DFT results

[DFT (r2SCAN)] Ag2Au8Bi [C2/m]: lightness in the CIE L*a*b* color space = 84, a* value = 4, CIELAB b* = 9, CIELAB chroma C* = 10
[DFT (r2SCAN)] orthorhombic CrLiAsO [Pmma]: lightness in the CIE L*a*b* color space = 63, a* value = 0.00, CIELAB b* = -3, CIELAB chroma C* = 3
[DFT (r2SCAN)] monoclinic In3AuBa2 [Cm]: average volume per atom = 31.1 Å3/atom
[DFT (r2SCAN)] monoclinic Y6ON5 [C2/m]: average Bader volume per Y atom = 13.2 Å³, average Bader volume per O atom = 14.3 Å³, average Bader volume per N atom = 16.1 Å³
[r2SCAN+rVV10] tetragonal ZnAu3Ba2Sb4 [P-4m2]: principal component of the electric field gradient at the barium site = -2.35 ×10²¹ V/m², asymmetry parameter of the electric field gradient at Ba = 0.78, size of the Ba NMR quadrupolar coupling CQ = 13.4 MHz, highest ν_NQR(Ba) = 7.36 MHz, principal component of the electric field gradient at the zinc site = -1.31 ×10²¹ V/m², asymmetry parameter of the electric field gradient at Zn = 0.00
[r2SCAN+U] monoclinic Mn3CaO6 [P2_1/c]: elastic stiffness constant C46 = -2.6 GPa
[DFT (r2SCAN)] monoclinic AuAgLa2 [P2_1/m]: spectral width of the hyperbolic regime = 0.00 eV, mean interband ε″ (800–2500 nm) = 43
[r2SCAN+U] rhombohedral PuUCl6 [R-3]: on-site magnetic moment m_U = 2.68 μB, on-site magnetic moment m_Pu = 4.76 μB
[r2SCAN+rVV10] orthorhombic PbLiNaBr4 [Imma]: nearest-neighbour bond length d(Li–Br) = 2.53 Å, nearest-neighbour bond length d(Na–Br) = 2.93 Å, nearest-neighbour bond length d(Pb–Br) = 3.00 Å
[DFT (r2SCAN)] orthorhombic Al2InIr2NiTi3 [Amm2]: elastic stiffness constant C11 = 259 GPa, elastic stiffness constant C12 = 126 GPa, elastic stiffness constant C13 = 106 GPa, elastic stiffness constant C22 = 292 GPa, elastic stiffness constant C23 = 134 GPa, elastic stiffness constant C33 = 306 GPa
[r2SCAN+U] triclinic MnTi3Sb2P6O24 [P1]: mh* at 8° from [011] = 19 m_e, mh* (5° from a*) = 44 m_e
[r2SCAN+rVV10] tetragonal AuCs2HI6 [I4/mmm]: effective mass of conduction electrons within the a–b plane = 0.50 m_e
[DFT (r2SCAN)] orthorhombic NbTa2C3 [Immm]: bulk modulus = 331 GPa
[DFT (r2SCAN)] Ta2Ir2SnSi [Pm]: VB1–VB2 splitting = 0.01 eV
[r2SCAN+rVV10] orthorhombic La3CaTe4 [Cmmm] (remark: metallic, and in good metals electrons carry most of the heat): ratio of bulk modulus to shear modulus = 2.02, longitudinal wave velocity = 3.91 km/s, shear sound velocity = 2.13 km/s, average acoustic velocity = 2.38 km/s, Debye temperature = 220 K, minimum phonon thermal conductivity = 0.44 W m⁻¹ K⁻¹
[r2SCAN+rVV10] orthorhombic Cs5AsSe4Cl2 [Amm2]: effective mass of holes in the b direction = 2.0 m_e, effective hole mass along the crystallographic c axis = 3.4 m_e, hole effective mass along a = 45 m_e